## MoP [P-6m2], Ag migration by the vacancy mechanism, on Mo's site, paired with a vacancy of Mo
r2SCAN results
remark: not checked against measurements; a structure wasn't relaxed in its final electronic state
solute-vacancy binding energy (positive if they attract): 0.27 eV

## gas-phase abstraction Cu(P(CH3)3)(acac) + O → Cu(P(CH2)(CH3)2)(acac) + OH, acac: acetylacetonate
ωB97X-D3(BJ) results
C-H distance (reacting bond in the first reactant): 1.10 Å
C-H Mayer bond order (reacting bond in the first reactant): 0.94
Hirshfeld charge on the Cu in the first reactant: 0.29 e
Hirshfeld charge on the C at the reaction site in the first reactant: -0.17 e

## lone W adatom at a square-microfaceted A step on Ag(111)
transition-state theory on r²SCAN+rVV10 results
remark: this method missed its lab check on barriers; the adatom is metastable, as it's lower once it enters or rearranges the surface; the prefactor is assumed, and may be tenfold off; only a scale, as the barrier is under 3 kT
rate per path of descending the step by exchange (100 °C): 6.6e+10 s⁻¹
rate per path of descending the step by exchange (250 °C): 1.5e+11 s⁻¹
rate per path of descending the step by exchange (400 °C): 2.3e+11 s⁻¹

## SiO₂/Si₃N₄ interface, Si atom (bonded to 1 O at 1.62 Å and 3 N at 1.73 to 1.79 Å; bonded to the added O; 3.1 Å into the amorphous Si3N4 from the interface) at interstitial O (charge 0; 2.9 Å into the amorphous Si3N4 from the interface) in a stack
HSE06 ΔSCF results
remark: atoms' shifts narrowly missed their lab check; one small model of the interface; atoms move off their sites; the frozen core made Si's shifts 12% too large in test molecules
core-level Si 2p binding-energy shift (relative to the same atom without the defect): 0.34 eV

## GaAs, complex of an interstitial H atom and a B dopant on a Ga site, charge 0, spin 1/2, about C3v symmetry, nucleus: As with 1 H at 2.02 Å and 3 Ga at 2.42 to 2.43 Å, with the most spin
DD-PBE0 on HSE06 geometries results
remark: the isotropic part lacks core polarization
isotropic ⁷⁵As hyperfine coupling a: 186 MHz
axial ⁷⁵As hyperfine coupling b (A∥ = a + 2b): 193 MHz

## Ge(001)-(2×1) with all other surface sites capped by H, reaction Si(SiH3)4(g) → Si(SiH3)3* + SiH3* (dissociative adsorption) at the two atoms of one dimer (bare Ge and bare Ge), A = 2.56 nm² per surface cell
rev-vdW-DF2//r²SCAN+rVV10 results
remark: not checked against measurements
adsorption energy before reaction (negative if bound): -0.59 eV
reaction energy (from the separated reactants to the product): -1.88 eV

## bare monoclinic ZrO2(-111), reaction ZnEt2 → ZnEt* + Et* (dissociative adsorption), 1.33 nm² cell
HSE06-D3(BJ)//r²SCAN+rVV10 results
remark: the saddle may be that of another motion
calculated gap of the thin slab with its surface states (at the transition state): 3.51 eV

## zinc blende ZnS, Cl dopant on a S site
r2SCAN results
distance from the Cl atom to its nearest neighbour, Zn (charge -1): 2.34 Å
displacement of the Cl atom from the lattice site (charge -1): 0.88 Å

## F-covered monoclinic ZrO₂(1̄11), 18.0 F atoms/nm², reaction Zr* + 4 F* + 3 NH3(g) → Zr vacancy + ZrF(NH2)3(g) + 3 HF(g) at a top Zr atom (originally bonded to 6 F; already out on the surface, 6.4 Å from its lattice site), for a reconstructed variant of the surface, lateral cell area 1.33 nm²
ωB97M-V//r²SCAN+rVV10 results
remark: r2SCAN+rVV10 missed its lab check on which materials etch; the surface has many rebuilt forms, and lower ones may exist; the surface is metastable, as it has a lower form
overall reaction energy per atom removed: 6.28 eV

## amorphous In-Zn oxide (In:Zn = 5:1), H on metal at an O vacancy holding one H (charge +1)
r2SCAN results
remark: such values missed their lab check, which had only other elements; a learned potential made the glass; some sites include a lasting rearrangement of the glass
size of the quadrupole coupling C_Q of ²H (mean over the 4 sites where it's bonded to 1 In and 1 Zn): 0.058 MHz

## O dangling bond (backed by one Hf) with added H near the interface of amorphous HfO2 on monolayer WS2, in the amorphous HfO₂, 2.0 Å away from interface 1
HSE06+D3(BJ) results
remark: one site in one model; a lower structure may be missing; not checked against measurements
binding energy (positive if bound) relative to interstitial H 5.6 Å into the amorphous HfO2 (Fermi level at the VBM of monolayer WS2): 0.38 eV
binding energy (positive if bound) relative to interstitial H 5.6 Å into the amorphous HfO2 (Fermi level at mid-gap of monolayer WS2): 1.26 eV
binding energy (positive if bound) relative to interstitial H 5.6 Å into the amorphous HfO2 (Fermi level at the CBM of monolayer WS2): 1.26 eV

## CHOH adsorbed on Ir(211) precovered with 1.6 (Cp) per nm², 1.82 nm² cell
optB88-vdW//rev-vdW-DF2 results
remark: the same calculation in rev-vdW-DF2 missed its lab check on clean surfaces
formation energy (against CH4(g), H2O(g) and H2(g)): 0.45 eV

## amorphous InZnO_x (In/Zn = 1/3), O atom (bonded to 4 Zn; 3.06 Å from the defect) at an O vacancy holding one H (charge +1; as H on metal; the missing O was bonded to 1 In and 3 Zn; nearest metals In at 1.8 Å, Zn at 2.1 Å, Zn at 2.2 Å, Zn at 2.2 Å and In at 3.3 Å)
r2SCAN results
remark: not checked against measurements; a learned potential made the glass; without the cell's charged background, about 0.2 eV higher per unit of positive charge; with the core hole its sign may differ
initial-state O 1s binding-energy shift (relative to its element's mean in the defect-free film): 0.13 eV
initial-state O 1s binding-energy shift (relative to the same atom without the defect): 0.05 eV

## amorphous InGaO_x (In/Ga = 1/5), O atom (neighbours Ga at 1.84 Å (which has 4 O), Ga at 1.98 Å (3 O), In at 2.22 Å (6 O); 3.14 Å from the defect) at an O vacancy (charge 0; the missing O was bonded to 1 In and 2 Ga; nearest metals In at 1.8 Å, Ga at 1.8 Å, Ga at 3.0 Å, Ga at 3.1 Å and Ga at 3.5 Å), broadening width 1 eV, energies corrected to reproduce the experimental peak in ZnO
LAK with a full core hole on r²SCAN geometries results
remark: such values missed their lab check; a learned potential made the glass
onset of the O K-edge absorption (where the cross-section reaches 0.25 Mb): 531.60 eV
centroid of the O K-edge absorption (over 528 to 548 eV): 538.60 eV
peak energy of the O K-edge absorption (1st of 3 peaks): 534.7 eV
peak energy of the O K-edge absorption (2nd of 3 peaks): 538.0 eV
peak energy of the O K-edge absorption (3rd of 3 peaks): 544.8 eV

## ZrC [Fm-3m], dissolved Ge, rich limits set by the pure elements or spontaneous vacancies, ignoring other compounds
r2SCAN results
remark: this method missed its lab check; this route is in doubt
equilibrium activation energy of diffusion by Zr vacancies, from its most stable site (Zr-rich): 13.49 eV
equilibrium activation energy of diffusion by Zr vacancies, from its most stable site (C-rich): 10.06 eV

## gaseous InEtCl, name: chloro(ethyl)indium
binary-encounter-Bethe (BEB) theory on G0W0 levels//ωB97X-D3(BJ) results
remark: this method missed its lab check
peak total electron-impact ionization cross section: 14.4 Å²

## ferroelectric orthorhombic HfO₂, complex of a N dopant on an O site and an Al dopant on a Hf site, charge +3, spin 1/2, on the O site with 3 Hf at a mean 2.10 Å, about C1 symmetry, nucleus: Hf with 7 O at 2.06 to 2.29 Å, 3.08 Å from the atom with the most spin
DD-PBE0 on HSE06 geometries results
remark: the electron may be partly the host's own; the isotropic part lacks core polarization
isotropic ¹⁷⁷Hf hyperfine coupling a: 20.7 MHz
axial ¹⁷⁷Hf hyperfine coupling b (A∥ = a + 2b): 2.89 MHz

## Si, complex of S at a substitutional site and Pt at a substitutional site, net spin moment: 1 μB for charge +1, 2 μB for charge 0
r2SCAN results
remark: the spin is unsure; this method missed its lab check
transition level above valence band (+1/0): 0.48 eV
transition level below conduction band (+1/0): 0.29 eV

## Co(iPr-amd)2 adsorbed on Co/Si-terminated CoSi(100) precovered with 0.6 iPr-amd per nm², 1.56 nm² cell, iPr-amd: N,N'-diisopropylacetamidinate
rev-vdW-DF2 results
remark: this method missed its lab check on clean surfaces; an adsorbed state may be short-lived
adsorption energy (negative if bound): -2.91 eV

## AlN [F4̄3m, no. 216], C_Al at the ISF on the (111) plane, in the q = +1 charge state
r²SCAN (VASP) results
Bader charge of C (on the site nearest the fault plane): 1.0 e
shortest C-N distance (on the site nearest the fault plane): 1.558 Å
displacement of C off its site (on the site nearest the fault plane): 0.01 Å
Bader charge of C (far from the fault): 1.0 e
shortest C-N distance (far from the fault): 1.578 Å
displacement of C off its site (far from the fault): 0.00 Å

## amorphous Ga-Zn oxide (Ga:Zn = 5:1), O atom (bonded to 3 Ga at 1.87 to 2.11 Å), defect-free, quenched sample 5
HSE06 on r²SCAN geometries results
remark: such values missed their lab check; a learned potential made the glass
quadrupole coupling C_Q of ¹⁷O: 3.52 MHz

## titanium interstitial in amorphous LaAlO₃, averaged over the lowest-energy site in each cell
HSE06 on r²SCAN geometries results
remark: not checked against measurements; a learned potential made the glass
transition level above valence band (+4/+3): 2.99 eV
transition level above valence band (+3/+2): 4.17 eV

## monoclinic ZrO2(010) between TiN(001) electrodes with 5.5 more O per nm², Ti atom (bonded to 1 O at 2.05 Å and 5 N at 2.08 to 2.15 Å; bonded to the added O; 4.2 Å into the electrode from the electrode's other outer plane) at interstitial O (2.4 Å into the electrode from the electrode's outer plane) in a stack
r²SCAN ΔSCF results
remark: atoms' shifts narrowly missed their lab check; one small model of the interface; includes a wider rearrangement of the stack; atoms move off their sites
core-level Ti 2p3/2 binding energy (from the Fermi level, calibrated to one measured line): 455.14 eV
core-level Ti 2p binding-energy shift (relative to the mean line inside the electrode without the defect): 0.09 eV

## reaction CoCp(CO)2(g) + 4 O3(g) → Co(s) + 7 CO2(g) + 5/2 H2(g)
r²SCAN+rVV10//rev-vdW-DF2 results
remark: this method missed its lab check, putting depositions too far uphill
electronic reaction energy: -31.98 eV
reaction free energy with each gas at 1 bar (200 °C): -34.74 eV
reaction free energy with each gas at 1 bar (300 °C): -35.27 eV
reaction free energy with each gas at 1 bar (400 °C): -35.80 eV